crystal	symmetry	system	method	result
HfPtSe₄	P2/m	under biaxial strain of -2% in the (100) plane	PBE+D3(BJ)	longest Se bond length in the first coordination shell 2.653 angstrom; out-of-plane strain ε⊥ for the (100) orientation 1.784 %
Cs₂KInI₆	Fm3̄m	under biaxial strain of +1.2% in the (001) plane	GGA-PBE	average electron effective mass 0.32 m_0
CoFe	P-6m2	-	SCAN	electronic density of states near the Fermi level (within about 0.2 eV) 1.639 states/eV per atom; average vF 2.612 10⁵ m/s
Mg₆AgSb	Amm2	-	r²SCAN	density 3.565 g/cm^3; mean distance to the closest neighbouring atom 2.934 angstrom; cell parameter a 5.049 angstrom; b-axis length 6.177 angstrom; cell parameter along the c axis 11.22 angstrom; average distance from the Ag site to its 8 nearest neighbors 2.952 angstrom